DFT results

PBE+D3(BJ) gives HfPtS4 (P2/m) (on the lattice of HfPtSe4) a mean distance to the closest neighbouring atom of 2.465 Å and a mean S-site bond distance (CN = 3) of 2.508 Å.
GW (G0W0@PBE) predicts that beta-gallium(III) nitride (at 4.5 GPa) has a calculated Eg of 2.8 eV. Experiment gives GaN (zincblende, F-43m) at ambient pressure a band gap of 3.3 eV (0 K).
DFT (r2SCAN) predicts that cadmium telluride (CdTe) (+1.5% biaxial strain in the (001) plane) has an E(ε) − E(0) of 1.748 meV per atom and a mean in-plane stress σ∥ (positive = tensile) of 0.570 GPa.
PBEsol+U predicts that SnOS (P4/nmm) has a density of states within about 0.2 eV of the Fermi energy of 0.445 states/eV per atom.
DFT (PBEsol) predicts that ZrNbCN (P4/mmm) (+1% biaxial strain in the (001) plane) has a unit-cell edge length a of 3.238 Å, a cell length c of 4.465 Å, a ρ of 7.456 g/cm3, a mean distance to the closest neighbouring atom of 2.232 Å, a shortest Nb–neighbor distance in the first coordination shell of 2.232 Å and a longest Nb bond length in the first coordination shell of 2.289 Å.
DFT (PBEsol) predicts that YIn3 (Fm-3m) (at 3 GPa) has a density of states within about 0.2 eV of the Fermi energy of 0.678 states/eV per atom and an average electron speed at the Fermi level of 7.248 10⁵ m/s.
SevenNet-l3i5 (machine-learned potential) gives CuGaAl (Fmmm) (+1.5% biaxial strain in the (001) plane) (remark: doubtful: it relaxed to a cell whose proportions differ from the given one's by over 8%) a cell volume per atom of 16 Å3/atom.
DFT (LDA) predicts that CdInAlO4 (R3m) has an elastic stiffness c13 of 134.8 GPa, an elastic stiffness c33 of 304.9 GPa, an elastic stiffness c44 of 19.24 GPa, a VRH Poisson's ratio of 0.401, a speed of sound (longitudinal, polycrystalline) of 5.905 km/s and an aggregate shear-wave velocity VS of 2.402 km/s.